First-principles data

Crystal, Space group, Case, Functional, Result
beta-trisilicon tetranitride, -, "complex of the hydrogen interstitial and titanium replacing silicon, charge -2, spin 1/2, about Cs symmetry, nucleus: N with 2 Si at 1.67 Å and 1 Ti at 1.93 Å, 1.93 Å from the atom with the most spin", DD-PBE0 on HSE06 geometries, a_iso(¹⁴N) -3.46 MHz; axial part b of the ¹⁴N hyperfine interaction (A∥ = a_iso + 2b) -0.33 MHz; quadrupolar coupling constant CQ for nitrogen-14 1.56 MHz; N↑ − N↓ in the atom's Voronoi cell -0.003 electrons
wurtzite AlN, P63mc, "C on Al's site, charge 0, spin 1/2, about Cs symmetry, nucleus: N with 1 C at 1.48 Å and 3 Al at 1.94 to 2.03 Å, 1.48 Å from the atom with the most spin", hybrid DFT (HSE06), a_iso(¹⁴N) -3.52 MHz; axial part b of the ¹⁴N hyperfine interaction (A∥ = a_iso + 2b) 1.91 MHz; quadrupolar coupling constant CQ for nitrogen-14 3.23 MHz; EFG asymmetry (Vxx − Vyy)/Vzz 0.22; N↑ − N↓ in the atom's Voronoi cell 0.029 electrons; net s-electron spin within the atom's projector augmented-wave sphere -0.002 electrons
GaN (gallium mononitride), -, "complex of the fluorine interstitial and a gallium-site vacancy, charge -1, spin 1/2, about C1 symmetry, nucleus: N with 4 Ga at 1.94 to 1.96 Å, 2.93 Å from the atom with the most spin", DD-PBE0 on HSE06 geometries, a_iso(¹⁴N) 4.26 MHz; axial part b of the ¹⁴N hyperfine interaction (A∥ = a_iso + 2b) 1.97 MHz; quadrupolar coupling constant CQ for nitrogen-14 -0.12 MHz; N↑ − N↓ in the atom's Voronoi cell 0.034 electrons
Si2N2O, Cmc21, "N on O's site next to a vacancy of O, charge 0, spin 1/2, about Cs symmetry, nucleus: N with 3 Si at 1.72 to 1.75 Å, 2.62 Å from the atom with the most spin, mean of 2 alike", PBEsol on HSE06 geometries, a_iso(¹⁴N) 8.39 MHz; axial part b of the ¹⁴N hyperfine interaction (A∥ = a_iso + 2b) 4.35 MHz; quadrupolar coupling constant CQ for nitrogen-14 -1.57 MHz; N↑ − N↓ in the atom's Voronoi cell 0.083 electrons
c-boron nitride, -, "nitrogen-site vacancy, charge +2, spin 1/2, about Td symmetry, nucleus: N with 4 B at 1.54 to 1.57 Å, 3.78 Å from the atom with the most spin, mean of 12 alike", DD-PBE0 on HSE06 geometries, a_iso(¹⁴N) 1.05 MHz; axial part b of the ¹⁴N hyperfine interaction (A∥ = a_iso + 2b) 0.14 MHz; quadrupolar coupling constant CQ for nitrogen-14 0.14 MHz; N↑ − N↓ in the atom's Voronoi cell 0.002 electrons